First-principles data

Calculations on NbZr<sub>4</sub>Te<sub>4</sub> (space group I4/m) with DFT-r2SCAN yield a bare Drude plasma energy of 2.44 eV, a lowest bare plasma energy over all polarisations of 2.14 eV, a lowest plasmon frequency of 18.21 eV, a LSPR quality factor −ε′/ε″ (λ = 633 nm) of 0.14, a percentage of solar radiation absorbed by an opaque slab of 49 % and a VLT (10 nm film) of 37 %.
Calculations on MgAu12Al6 (space group R-3) with DFT-r2SCAN yield a bare Drude plasma energy of 4.73 eV, a lowest bare plasma energy over all polarisations of 4.47 eV, a LSPR quality factor −ε′/ε″ (λ = 633 nm) of 0.78, a percentage of solar radiation absorbed by an opaque slab of 27 %, a VLT (10 nm film) of 24 % and a hyperbolic window width of 0.00 eV.
With DFT-r2SCAN, we obtain for Ir<sub>5</sub>TaTi<sub>6</sub> (space group Cmmm) a bare Drude plasma energy of 4.11 eV, a lowest bare plasma energy over all polarisations of 3.26 eV, a lowest plasmon frequency of 11.86 eV, a LSPR quality factor −ε′/ε″ (λ = 633 nm) of 0.18, a percentage of solar radiation absorbed by an opaque slab of 38 % and a VLT (10 nm film) of 16 %.
Calculations on AuNi<sub>3</sub>Zr<sub>8</sub> (space group C222) with DFT-r2SCAN yield a bare Drude plasma energy of 2.53 eV, a lowest bare plasma energy over all polarisations of 2.31 eV, a lowest plasmon frequency of 15.62 eV, a LSPR quality factor −ε′/ε″ (λ = 633 nm) of 0.44, a percentage of solar radiation absorbed by an opaque slab of 34 % and a VLT (10 nm film) of 23 %.
Calculations on PdNi<sub>2</sub>Ge<sub>2</sub> (space group Pm) with DFT-r2SCAN yield a bare Drude plasma energy of 4.37 eV, a lowest bare plasma energy over all polarisations of 3.58 eV, a lowest plasmon frequency of 18.27 eV, a LSPR quality factor −ε′/ε″ (λ = 633 nm) of 0.14, a percentage of solar radiation absorbed by an opaque slab of 41 % and a VLT (10 nm film) of 27 %.
With r²SCAN+rVV10, we obtain for BiSn<sub>3</sub> (space group Fm-3m) a bare Drude plasma energy of 10.65 eV, a lowest plasmon frequency of 13.78 eV, a LSPR quality factor −ε′/ε″ (λ = 633 nm) of 1.3, a percentage of solar radiation absorbed by an opaque slab of 13 %, a VLT (10 nm film) of 11 % and a mean ε2 over 800–2500 nm (interband only, no Drude term) of 41.
Calculations on Al<sub>2</sub>Pd (space group I4/mmm) with DFT-r2SCAN yield a bare Drude plasma energy of 6.35 eV, a lowest bare plasma energy over all polarisations of 3.71 eV, a lowest plasmon frequency of 17.57 eV, a LSPR quality factor −ε′/ε″ (λ = 633 nm) of 0.08, a percentage of solar radiation absorbed by an opaque slab of 38 % and a VLT (10 nm film) of 24 %.
Calculations on Ag<sub>2</sub>Pd<sub>2</sub>Mg (space group C2/m) with DFT-r2SCAN yield a bare Drude plasma energy of 6.81 eV, a lowest bare plasma energy over all polarisations of 6.52 eV, a LSPR quality factor −ε′/ε″ (λ = 633 nm) of 0.60, a percentage of solar radiation absorbed by an opaque slab of 31 %, a VLT (10 nm film) of 38 % and a hyperbolic window width of 0.00 eV.